Task: estimate the r2SCAN on HSE06 geometries result for the N_O–Ti_Hf complex in HfO2 (Pca21) (charge 0, spin 1/2, on the O site with 3 Hf at a mean 2.10 Å, about C1 symmetry, nucleus: Ti with 1 N at 1.94 Å and 6 O at 2.03 to 2.28 Å, part of the defect, 1.94 Å from the atom with the most spin) (remark: this charge is never the stable one; the electron may be partly the host's own).
Answer: Voronoi spin population of the atom -0.020 electrons